Calculated properties

WCs4SeO6 [P3] / PBE / theoretical largest energy gap near the Fermi level: 2.367 eV / theoretical HOMO-LUMO gap: 2.367 eV
VSnH [P-6m2], (11-20) surface, 8.1 Å film / PBEsol / γ_surf: 1.38 J m-2
CuCoSi2 (010) [Pmc21], slab thickness = 16.9 Å / PBEsol / mean nearest-neighbour distance: 2.288 Å / film thickness measured between the outermost atomic centers: 15.67 Å / shortest nearest-neighbor distance: 2.239 Å
ZrN [P63/mmc], phosphorus on the nitrogen site, doped with 5.56% phosphorus / r2SCAN / DOS within ~0.4 eV of E_F: 0.261 states/eV per atom